First-principles data

[r2SCAN+D3(BJ)-ATM] CaPTe3 in R-3 (remark: doubtful: it includes the strain energy of another functional's geometry): heat of formation = -0.68 eV atom⁻¹
[r2SCAN] Ba2TiSnO6 in P4/mmm: calculated minimum direct band gap = 2.461 eV